Relaxed structures from a DFT study of V on Rh's site at the 1/2⟨110⟩ edge dislocation in Rh (Fm-3m)

They can include metastable forms and reference structures, such as a clean host or a free molecule. Learned potentials proposed many of the starting structures, and made any amorphous part.

The defect in the dipole's cell (Rh743V), relaxed in PBEsol with the first 506 atoms held:
744
Lattice="41.6992 0 0 0.0692 26.1953 2.3156 0 0 9.2623" pbc="T T T"
Rh 36.153 1.019 0.745
Rh 38.925 1.153 0.724
Rh 0.006 1.285 0.7
Rh 11.214 1.309 0.691
Rh 2.791 1.379 0.671
Rh 5.601 1.407 0.656
Rh 8.422 1.389 0.664
Rh 22.491 7.32 0.716
Rh 25.157 7.276 0.715
Rh 27.825 7.275 0.715
Rh 30.493 7.317 0.715
Rh 19.832 7.403 0.717
Rh 33.156 7.396 0.716
Rh 17.188 7.516 0.725
Rh 35.806 7.503 0.72
Rh 38.43 7.634 0.739
Rh 33.389 0.894 0.767
Rh 14.578 7.658 0.751
Rh 12.017 7.824 0.811
Rh 41.007 7.792 0.788
Rh 1.848 7.905 0.868
Rh 4.384 7.889 0.949
Rh 9.481 7.899 0.9
Rh 6.939 7.875 0.963
Rh 7.033 3.547 1.344
Rh 12.718 3.399 1.441
Rh 1.308 3.503 1.411
Rh 9.903 3.521 1.391
Rh 4.162 3.551 1.354
Rh 29.216 2.93 1.529
Rh 31.953 3.004 1.519
Rh 34.696 3.109 1.502
Rh 37.447 3.234 1.481
Rh 15.493 3.253 1.474
Rh 40.213 3.371 1.452
Rh 21.224 9.548 1.485
Rh 23.859 9.484 1.477
Rh 26.498 9.463 1.474
Rh 29.138 9.481 1.477
Rh 31.776 9.541 1.483
Rh 18.597 9.649 1.496
Rh 34.407 9.638 1.492
Rh 15.987 9.783 1.515
Rh 37.022 9.764 1.509
Rh 13.395 9.936 1.548
Rh 39.62 9.91 1.537
Rh 34.248 16.243 1.51
Rh 36.844 16.389 1.54
Rh 0.509 10.043 1.577
Rh 3.093 10.103 1.615
Rh 5.663 10.103 1.632
Rh 8.229 10.099 1.623
Rh 10.809 10.058 1.59
Rh 39.457 16.518 1.558
Rh 0.388 16.619 1.567
Rh 10.941 16.633 1.568
Rh 3.026 16.684 1.574
Rh 5.665 16.708 1.577
Rh 8.304 16.691 1.575
Rh 5.607 5.671 1.94
Rh 2.731 5.662 2.002
Rh 8.459 5.662 1.965
Rh 11.401 5.601 2.108
Rh 16.992 5.339 2.244
Rh 35.967 5.327 2.25
Rh 14.24 5.472 2.208
Rh 38.702 5.452 2.223
Rh 41.498 5.583 2.156
Rh 30.432 11.698 2.241
Rh 7.062 25.436 2.25
Rh 22.426 5.138 2.272
Rh 25.132 5.09 2.277
Rh 27.836 5.09 2.277
Rh 30.541 5.136 2.273
Rh 19.714 5.225 2.262
Rh 33.25 5.219 2.264
Rh 33.052 11.78 2.257
Rh 35.662 11.901 2.276
Rh 38.263 12.043 2.299
Rh 14.754 12.065 2.305
Rh 12.157 12.201 2.336
Rh 40.862 12.181 2.328
Rh 32.866 18.359 2.256
Rh 35.438 18.519 2.309
Rh 38.056 18.652 2.33
Rh 1.667 18.846 2.336
Rh 40.704 18.763 2.335
Rh 4.334 18.893 2.336
Rh 7.002 18.897 2.336
Rh 9.669 18.858 2.336
Rh 34.92 25 2.33
Rh 37.693 25.135 2.309
Rh 12.598 25.284 2.283
Rh 40.458 25.262 2.287
Rh 1.52 25.368 2.266
Rh 4.286 25.429 2.251
Rh 9.834 25.385 2.261
Rh 1.765 12.274 2.36
Rh 4.365 12.309 2.383
Rh 6.959 12.308 2.386
Rh 9.555 12.281 2.368
Rh 32.139 24.871 2.355
Rh 37.538 1.086 3.05
Rh 12.607 1.247 3.021
Rh 40.314 1.221 3.028
Rh 1.398 1.339 3
Rh 4.191 1.401 2.976
Rh 7.014 1.404 2.972
Rh 9.82 1.358 2.991
Rh 23.824 7.293 3.031
Rh 26.491 7.27 3.03
Rh 29.16 7.291 3.031
Rh 21.16 7.357 3.032
Rh 31.826 7.352 3.031
Rh 34.484 7.447 3.033
Rh 18.507 7.456 3.035
Rh 15.878 7.583 3.05
Rh 37.122 7.566 3.042
Rh 31.704 13.924 3.019
Rh 34.305 14.039 3.05
Rh 32.009 0.839 3.093
Rh 34.77 0.955 3.071
Rh 13.291 7.742 3.093
Rh 39.725 7.71 3.074
Rh 0.58 7.864 3.14
Rh 36.904 14.182 3.078
Rh 13.514 14.338 3.102
Rh 39.507 14.319 3.099
Rh 0.423 14.427 3.116
Rh 10.9 14.44 3.12
Rh 3.044 14.491 3.131
Rh 5.663 14.512 3.139
Rh 8.281 14.496 3.134
Rh 36.52 20.767 3.131
Rh 39.245 20.887 3.111
Rh 0.26 20.987 3.099
Rh 11.084 21.003 3.098
Rh 2.967 21.057 3.092
Rh 5.671 21.086 3.089
Rh 8.376 21.067 3.091
Rh 3.115 7.908 3.229
Rh 10.748 7.88 3.169
Rh 33.753 20.635 3.176
Rh 5.66 7.875 3.282
Rh 8.213 7.888 3.255
Rh 2.727 3.541 3.696
Rh 5.598 3.55 3.658
Rh 8.47 3.543 3.677
Rh 11.318 3.47 3.736
Rh 30.584 2.962 3.841
Rh 33.324 3.054 3.827
Rh 36.07 3.17 3.808
Rh 14.108 3.325 3.774
Rh 38.828 3.302 3.783
Rh 41.604 3.441 3.75
Rh 22.541 9.511 3.796
Rh 25.179 9.468 3.791
Rh 27.818 9.467 3.79
Rh 30.457 9.506 3.795
Rh 19.909 9.594 3.805
Rh 33.093 9.586 3.803
Rh 17.29 9.713 3.82
Rh 35.717 9.698 3.815
Rh 38.323 9.835 3.837
Rh 14.689 9.859 3.846
Rh 32.954 16.171 3.806
Rh 35.545 16.317 3.842
Rh 1.567 23.199 3.843
Rh 9.782 23.215 3.841
Rh 4.304 23.256 3.836
Rh 7.043 23.263 3.835
Rh 12.102 10.006 3.884
Rh 40.914 9.983 3.872
Rh 1.802 10.084 3.913
Rh 4.38 10.106 3.942
Rh 6.945 10.101 3.946
Rh 9.517 10.087 3.924
Rh 38.149 16.457 3.866
Rh 12.256 16.589 3.879
Rh 40.77 16.573 3.879
Rh 1.706 16.656 3.886
Rh 4.346 16.701 3.892
Rh 6.985 16.704 3.892
Rh 9.623 16.667 3.887
Rh 35.018 22.852 3.903
Rh 37.778 22.985 3.877
Rh 40.526 23.104 3.858
Rh 9.921 5.642 4.338
Rh 4.181 5.672 4.271
Rh 7.027 5.668 4.258
Rh 1.252 5.631 4.398
Rh 15.623 5.404 4.545
Rh 12.839 5.542 4.488
Rh 40.089 5.519 4.515
Rh 23.779 5.109 4.591
Rh 26.484 5.084 4.593
Rh 29.188 5.107 4.591
Rh 21.071 5.178 4.583
Rh 31.895 5.173 4.585
Rh 18.355 5.279 4.57
Rh 34.607 5.27 4.573
Rh 37.33 5.388 4.554
Rh 29.122 11.675 4.55
Rh 31.743 11.733 4.564
Rh 34.359 11.836 4.581
Rh 36.964 11.971 4.602
Rh 13.456 12.138 4.636
Rh 39.562 12.115 4.629
Rh 34.145 18.441 4.602
Rh 36.742 18.589 4.638
Rh 39.378 18.711 4.65
Rh 36.308 25.068 4.635
Rh 39.076 25.2 4.614
Rh 0.14 25.319 4.592
Rh 11.216 25.34 4.587
Rh 2.901 25.405 4.573
Rh 5.673 25.44 4.565
Rh 8.449 25.417 4.569
Rh 0.464 12.235 4.659
Rh 10.856 12.248 4.668
Rh 3.066 12.298 4.689
Rh 5.662 12.311 4.703
Rh 8.256 12.3 4.695
Rh 0.334 18.808 4.651
Rh 11.001 18.823 4.651
Rh 3 18.874 4.652
Rh 5.669 18.9 4.652
Rh 8.336 18.883 4.652
Rh 33.53 24.933 4.658
Rh 0.006 1.285 5.331
Rh 11.214 1.309 5.322
Rh 2.791 1.379 5.302
Rh 5.601 1.407 5.287
Rh 8.422 1.389 5.295
Rh 22.491 7.32 5.347
Rh 25.157 7.276 5.346
Rh 27.825 7.275 5.346
Rh 30.493 7.317 5.347
Rh 19.832 7.403 5.348
Rh 33.156 7.396 5.347
Rh 33.389 0.894 5.398
Rh 36.153 1.019 5.376
Rh 38.925 1.153 5.355
Rh 17.188 7.516 5.356
Rh 35.806 7.503 5.351
Rh 38.43 7.634 5.37
Rh 14.578 7.658 5.382
Rh 12.017 7.824 5.443
Rh 41.007 7.792 5.419
Rh 33.005 13.975 5.351
Rh 35.604 14.11 5.38
Rh 38.204 14.253 5.405
Rh 12.208 14.394 5.427
Rh 40.813 14.378 5.423
Rh 1.733 14.465 5.44
Rh 9.59 14.474 5.443
Rh 37.885 20.829 5.435
Rh 40.603 20.94 5.42
Rh 1.614 21.026 5.41
Rh 9.729 21.04 5.409
Rh 4.32 21.077 5.406
Rh 7.023 21.083 5.405
Rh 1.848 7.905 5.5
Rh 9.481 7.899 5.531
Rh 4.354 14.506 5.452
Rh 6.972 14.509 5.454
Rh 35.145 20.702 5.464
Rh 4.384 7.889 5.58
Rh 6.939 7.875 5.594
Rh 1.308 3.503 6.042
Rh 7.033 3.547 5.975
Rh 9.903 3.521 6.022
Rh 4.162 3.551 5.985
Rh 34.696 3.109 6.133
Rh 37.447 3.234 6.112
Rh 15.493 3.252 6.105
Rh 12.718 3.399 6.072
Rh 40.213 3.371 6.083
Rh 21.224 9.548 6.116
Rh 23.859 9.484 6.108
Rh 26.498 9.463 6.105
Rh 29.138 9.481 6.108
Rh 31.776 9.541 6.114
Rh 18.597 9.649 6.127
Rh 34.407 9.638 6.123
Rh 15.987 9.783 6.147
Rh 37.022 9.764 6.14
Rh 34.248 16.243 6.141
Rh 5.673 23.266 6.15
Rh 29.216 2.93 6.161
Rh 31.953 3.004 6.15
Rh 13.395 9.936 6.179
Rh 39.62 9.91 6.169
Rh 0.509 10.043 6.208
Rh 3.093 10.103 6.246
Rh 10.809 10.058 6.221
Rh 36.844 16.389 6.171
Rh 39.457 16.518 6.189
Rh 0.388 16.619 6.198
Rh 10.941 16.633 6.199
Rh 3.026 16.684 6.205
Rh 5.665 16.708 6.208
Rh 8.304 16.691 6.206
Rh 33.633 22.782 6.235
Rh 36.4 22.92 6.205
Rh 39.153 23.047 6.183
Rh 0.198 23.155 6.166
Rh 2.935 23.233 6.154
Rh 8.413 23.245 6.153
Rh 11.152 23.174 6.163
Rh 5.663 10.103 6.263
Rh 8.229 10.099 6.254
Rh 2.731 5.662 6.633
Rh 5.607 5.671 6.571
Rh 8.459 5.662 6.597
Rh 11.401 5.601 6.739
Rh 14.24 5.472 6.839
Rh 41.498 5.583 6.787
Rh 22.426 5.138 6.903
Rh 25.132 5.09 6.908
Rh 27.836 5.09 6.908
Rh 30.541 5.136 6.904
Rh 19.714 5.225 6.893
Rh 33.25 5.219 6.895
Rh 16.992 5.339 6.875
Rh 35.967 5.327 6.881
Rh 38.702 5.452 6.854
Rh 30.432 11.698 6.872
Rh 33.052 11.78 6.888
Rh 35.662 11.901 6.907
Rh 38.263 12.043 6.93
Rh 14.754 12.065 6.936
Rh 32.866 18.359 6.887
Rh 35.438 18.519 6.94
Rh 37.693 25.135 6.94
Rh 12.598 25.284 6.914
Rh 40.458 25.262 6.919
Rh 1.52 25.368 6.897
Rh 4.286 25.429 6.883
Rh 7.062 25.436 6.881
Rh 9.834 25.385 6.892
Rh 12.157 12.201 6.967
Rh 40.862 12.181 6.959
Rh 1.765 12.274 6.991
Rh 4.365 12.309 7.014
Rh 6.959 12.308 7.017
Rh 9.555 12.281 6.999
Rh 38.056 18.652 6.961
Rh 1.667 18.846 6.967
Rh 40.704 18.763 6.967
Rh 4.334 18.893 6.967
Rh 7.002 18.897 6.967
Rh 9.669 18.858 6.967
Rh 32.139 24.871 6.986
Rh 34.92 25 6.961
Rh 1.398 1.339 7.631
Rh 4.191 1.401 7.607
Rh 7.014 1.404 7.603
Rh 9.82 1.358 7.622
Rh 31.704 13.924 7.65
Rh 32.009 0.839 7.724
Rh 34.77 0.955 7.702
Rh 37.538 1.086 7.681
Rh 12.607 1.247 7.652
Rh 40.314 1.221 7.659
Rh 23.824 7.293 7.662
Rh 26.491 7.27 7.661
Rh 29.16 7.291 7.662
Rh 21.16 7.357 7.663
Rh 31.826 7.352 7.662
Rh 34.484 7.447 7.663
Rh 18.507 7.456 7.666
Rh 15.878 7.583 7.681
Rh 37.122 7.566 7.673
Rh 13.291 7.742 7.723
Rh 39.725 7.71 7.705
Rh 34.305 14.039 7.682
Rh 36.904 14.182 7.709
Rh 13.514 14.338 7.733
Rh 39.507 14.319 7.73
Rh 0.423 14.427 7.747
Rh 39.245 20.887 7.742
Rh 0.26 20.987 7.73
Rh 11.084 21.003 7.729
Rh 2.967 21.057 7.723
Rh 5.671 21.086 7.721
Rh 8.376 21.067 7.722
Rh 0.58 7.864 7.771
Rh 10.748 7.88 7.8
Rh 10.9 14.44 7.751
Rh 3.044 14.491 7.762
Rh 5.663 14.512 7.77
Rh 8.281 14.496 7.765
Rh 33.753 20.635 7.808
Rh 36.52 20.767 7.763
Rh 3.115 7.909 7.86
Rh 5.66 7.875 7.913
Rh 8.213 7.888 7.885
Rh 2.727 3.541 8.327
Rh 5.598 3.55 8.288
Rh 8.47 3.543 8.308
Rh 36.07 3.17 8.439
Rh 14.108 3.325 8.405
Rh 38.828 3.302 8.414
Rh 41.604 3.441 8.381
Rh 11.318 3.469 8.366
Rh 22.541 9.511 8.427
Rh 25.179 9.468 8.421
Rh 27.818 9.467 8.421
Rh 30.457 9.506 8.426
Rh 19.909 9.594 8.436
Rh 33.093 9.586 8.434
Rh 35.717 9.698 8.446
Rh 32.954 16.171 8.437
Rh 30.584 2.962 8.472
Rh 33.324 3.054 8.457
Rh 17.29 9.713 8.451
Rh 38.323 9.835 8.468
Rh 14.689 9.859 8.477
Rh 12.102 10.006 8.515
Rh 40.914 9.983 8.503
Rh 1.802 10.084 8.544
Rh 35.545 16.317 8.473
Rh 38.149 16.457 8.497
Rh 12.256 16.589 8.51
Rh 40.77 16.573 8.51
Rh 1.706 16.656 8.517
Rh 4.346 16.701 8.523
Rh 6.985 16.704 8.523
Rh 9.623 16.667 8.518
Rh 35.018 22.852 8.534
Rh 37.778 22.985 8.508
Rh 40.526 23.104 8.489
Rh 1.567 23.199 8.474
Rh 9.782 23.215 8.472
Rh 4.304 23.256 8.467
Rh 7.043 23.263 8.466
Rh 4.38 10.106 8.573
Rh 6.945 10.101 8.577
Rh 9.517 10.087 8.555
Rh 4.181 5.672 8.902
Rh 7.027 5.668 8.889
Rh 1.251 5.631 9.029
Rh 9.921 5.642 8.969
Rh 12.839 5.542 9.119
Rh 40.089 5.519 9.145
Rh 23.779 5.109 9.221
Rh 26.484 5.084 9.224
Rh 29.188 5.107 9.222
Rh 21.071 5.178 9.214
Rh 31.895 5.173 9.216
Rh 18.355 5.279 9.201
Rh 34.607 5.27 9.204
Rh 15.623 5.404 9.176
Rh 37.33 5.388 9.185
Rh 29.122 11.675 9.181
Rh 31.743 11.733 9.195
Rh 34.359 11.836 9.212
Rh 36.964 11.971 9.233
Rh 34.145 18.441 9.233
Rh 39.076 25.2 9.245
Rh 0.14 25.319 9.223
Rh 11.216 25.34 9.218
Rh 2.901 25.405 9.204
Rh 5.673 25.44 9.196
Rh 8.449 25.417 9.2
Rh 13.456 12.138 9.266
Rh 39.562 12.115 9.259
Rh 0.464 12.235 9.29
Rh 10.856 12.248 9.299
Rh 3.066 12.298 9.32
Rh 5.662 12.311 9.334
Rh 8.256 12.3 9.326
Rh 36.742 18.589 9.269
Rh 39.378 18.711 9.28
Rh 0.334 18.808 9.282
Rh 11.001 18.823 9.282
Rh 3 18.874 9.282
Rh 5.669 18.9 9.283
Rh 8.336 18.883 9.282
Rh 33.53 24.933 9.288
Rh 36.308 25.068 9.266
Rh 33.005 13.975 9.982
Rh 35.604 14.11 10.011
Rh 38.204 14.253 10.035
Rh 1.614 21.026 10.041
Rh 9.729 21.04 10.04
Rh 4.32 21.078 10.036
Rh 7.023 21.083 10.036
Rh 12.208 14.394 10.057
Rh 40.813 14.378 10.054
Rh 1.733 14.465 10.071
Rh 4.354 14.506 10.083
Rh 6.972 14.509 10.085
Rh 9.59 14.474 10.074
Rh 35.145 20.702 10.095
Rh 37.885 20.829 10.066
Rh 40.603 20.94 10.051
Rh 36.4 22.92 10.836
Rh 39.153 23.047 10.813
Rh 0.198 23.155 10.796
Rh 2.935 23.233 10.785
Rh 8.413 23.245 10.784
Rh 11.152 23.174 10.794
Rh 5.673 23.266 10.781
Rh 33.633 22.782 10.866
Rh 16.785 1.03 0.744
Rh 14.003 1.175 0.719
Rh 25.089 0.741 0.804
Rh 27.867 0.74 0.804
Rh 22.32 0.79 0.793
Rh 30.632 0.794 0.789
Rh 19.557 0.896 0.768
Rh 23.935 16.077 1.425
Rh 29.075 16.067 1.431
Rh 23.74 2.932 1.532
Rh 26.48 2.907 1.534
Rh 21.001 3.006 1.521
Rh 18.254 3.117 1.5
Rh 21.358 16.129 1.462
Rh 31.659 16.116 1.469
Rh 18.768 16.246 1.501
Rh 16.176 16.402 1.535
Rh 13.567 16.535 1.556
Rh 25.22 18.299 2.081
Rh 27.786 18.286 2.095
Rh 22.663 18.35 2.14
Rh 22.576 11.707 2.238
Rh 25.193 11.667 2.227
Rh 27.811 11.664 2.229
Rh 30.326 18.261 2.172
Rh 20.135 18.351 2.238
Rh 19.959 11.789 2.255
Rh 17.351 11.914 2.277
Rh 17.58 18.528 2.299
Rh 14.971 18.668 2.326
Rh 12.328 18.78 2.334
Rh 18.162 25.001 2.334
Rh 15.374 25.15 2.308
Rh 23.732 24.786 2.395
Rh 26.552 24.769 2.403
Rh 29.361 24.788 2.387
Rh 20.947 24.863 2.366
Rh 15.393 1.103 3.047
Rh 21.311 13.938 3.013
Rh 23.909 13.883 2.986
Rh 26.503 13.865 2.976
Rh 29.1 13.871 2.99
Rh 18.71 14.045 3.046
Rh 26.48 0.734 3.122
Rh 20.938 0.839 3.096
Rh 23.704 0.759 3.114
Rh 29.252 0.76 3.114
Rh 18.172 0.959 3.072
Rh 16.115 14.198 3.077
Rh 16.525 20.78 3.135
Rh 13.802 20.906 3.111
Rh 19.341 20.635 3.204
Rh 30.881 20.531 3.301
V 22.287 20.537 3.363
Rh 25.112 20.509 3.425
Rh 27.989 20.5 3.414
Rh 25.217 16.083 3.73
Rh 27.786 16.068 3.735
Rh 25.11 2.912 3.849
Rh 27.846 2.908 3.847
Rh 22.371 2.961 3.845
Rh 19.628 3.058 3.827
Rh 16.88 3.178 3.803
Rh 22.647 16.111 3.753
Rh 30.365 16.08 3.764
Rh 20.066 16.175 3.796
Rh 17.476 16.327 3.835
Rh 14.874 16.473 3.863
Rh 20.882 22.668 3.942
Rh 32.242 22.715 3.938
Rh 18.057 22.85 3.907
Rh 15.282 23.001 3.878
Rh 12.527 23.124 3.856
Rh 23.635 22.6 3.996
Rh 26.55 22.619 4.029
Rh 29.421 22.629 3.996
Rh 23.948 18.309 4.412
Rh 26.506 18.305 4.389
Rh 29.057 18.264 4.445
Rh 23.885 11.682 4.546
Rh 26.502 11.661 4.541
Rh 21.408 18.327 4.493
Rh 31.594 18.293 4.532
Rh 21.267 11.742 4.561
Rh 18.653 11.845 4.581
Rh 16.051 11.987 4.605
Rh 18.868 18.436 4.586
Rh 16.282 18.603 4.631
Rh 13.653 18.728 4.647
Rh 16.764 25.077 4.635
Rh 13.985 25.221 4.611
Rh 22.337 24.82 4.697
Rh 25.163 24.787 4.718
Rh 27.961 24.769 4.712
Rh 30.753 24.823 4.688
Rh 19.538 24.943 4.664
Rh 22.612 13.902 5.31
Rh 25.207 13.87 5.293
Rh 27.8 13.864 5.296
Rh 30.401 13.89 5.319
Rh 20.01 13.98 5.344
Rh 25.092 0.742 5.437
Rh 27.868 0.739 5.436
Rh 22.32 0.792 5.424
Rh 30.632 0.794 5.421
Rh 19.555 0.896 5.401
Rh 16.784 1.029 5.376
Rh 14.002 1.174 5.35
Rh 17.413 14.12 5.378
Rh 14.815 14.271 5.405
Rh 15.163 20.847 5.439
Rh 12.442 20.959 5.42
Rh 32.34 20.574 5.539
Rh 17.923 20.709 5.47
Rh 20.831 20.584 5.561
Rh 23.66 20.522 5.698
Rh 26.544 20.504 5.737
Rh 29.412 20.506 5.694
Rh 26.502 16.075 6.045
Rh 18.254 3.116 6.132
Rh 21.356 16.114 6.095
Rh 23.934 16.087 6.053
Rh 29.074 16.068 6.062
Rh 31.659 16.116 6.1
Rh 18.772 16.247 6.132
Rh 23.74 2.932 6.163
Rh 26.48 2.906 6.166
Rh 21 3.007 6.152
Rh 16.177 16.403 6.166
Rh 13.567 16.535 6.187
Rh 19.451 22.773 6.233
Rh 16.67 22.929 6.207
Rh 13.901 23.067 6.182
Rh 25.112 22.624 6.334
Rh 27.98 22.62 6.334
Rh 22.262 22.67 6.311
Rh 30.839 22.657 6.279
Rh 25.222 18.313 6.706
Rh 27.783 18.289 6.724
Rh 22.678 18.278 6.772
Rh 30.325 18.262 6.803
Rh 22.576 11.707 6.868
Rh 25.193 11.667 6.857
Rh 27.811 11.664 6.86
Rh 19.958 11.788 6.886
Rh 17.35 11.913 6.908
Rh 20.146 18.364 6.857
Rh 17.585 18.527 6.929
Rh 15.374 25.15 6.938
Rh 14.973 18.67 6.957
Rh 12.329 18.781 6.965
Rh 23.741 24.79 7.019
Rh 26.55 24.766 7.033
Rh 29.359 24.786 7.016
Rh 20.938 24.869 6.992
Rh 18.158 25.002 6.966
Rh 21.31 13.934 7.643
Rh 23.91 13.882 7.615
Rh 26.503 13.867 7.607
Rh 29.1 13.871 7.621
Rh 20.938 0.84 7.729
Rh 23.704 0.761 7.749
Rh 29.251 0.761 7.746
Rh 18.173 0.959 7.704
Rh 15.395 1.102 7.678
Rh 18.71 14.046 7.677
Rh 16.115 14.198 7.708
Rh 13.801 20.907 7.743
Rh 26.48 0.734 7.753
Rh 19.299 20.633 7.82
Rh 16.534 20.782 7.768
Rh 30.882 20.531 7.933
Rh 22.266 20.532 7.986
Rh 27.965 20.501 8.049
Rh 25.161 20.509 8.06
Rh 16.877 3.181 8.435
Rh 22.648 16.096 8.388
Rh 25.219 16.084 8.363
Rh 27.787 16.069 8.366
Rh 30.366 16.081 8.395
Rh 20.062 16.177 8.428
Rh 25.11 2.913 8.481
Rh 27.849 2.913 8.48
Rh 22.37 2.965 8.474
Rh 19.629 3.058 8.458
Rh 17.475 16.325 8.466
Rh 14.875 16.474 8.494
Rh 18.055 22.855 8.542
Rh 15.282 23.001 8.509
Rh 12.526 23.124 8.487
Rh 23.693 22.634 8.647
Rh 29.416 22.627 8.625
Rh 20.842 22.696 8.584
Rh 32.242 22.715 8.569
Rh 26.553 22.63 8.665
Rh 26.506 18.303 9.025
Rh 21.408 18.297 9.133
Rh 23.946 18.305 9.052
Rh 29.057 18.264 9.074
Rh 21.267 11.743 9.192
Rh 23.885 11.682 9.178
Rh 26.501 11.665 9.173
Rh 18.653 11.848 9.213
Rh 16.051 11.987 9.236
Rh 31.594 18.294 9.163
Rh 18.869 18.439 9.218
Rh 13.986 25.22 9.242
Rh 16.284 18.603 9.263
Rh 13.653 18.729 9.278
Rh 22.337 24.832 9.314
Rh 25.138 24.775 9.35
Rh 27.962 24.772 9.344
Rh 30.751 24.822 9.318
Rh 19.556 24.929 9.297
Rh 16.763 25.078 9.268
Rh 22.61 13.901 9.944
Rh 25.207 13.874 9.925
Rh 27.801 13.864 9.927
Rh 30.401 13.89 9.95
Rh 20.009 13.983 9.976
Rh 17.412 14.12 10.009
Rh 14.815 14.271 10.036
Rh 17.932 20.708 10.109
Rh 15.165 20.847 10.068
Rh 12.442 20.959 10.05
Rh 20.804 20.568 10.238
Rh 32.341 20.574 10.17
Rh 29.412 20.506 10.32
Rh 23.694 20.522 10.378
Rh 26.548 20.502 10.384
Rh 26.503 16.077 10.677
Rh 16.668 22.929 10.84
Rh 13.902 23.066 10.813
Rh 22.26 22.633 10.944
Rh 30.839 22.657 10.909
Rh 19.455 22.77 10.879
Rh 25.12 22.632 10.982
Rh 27.985 22.622 10.969
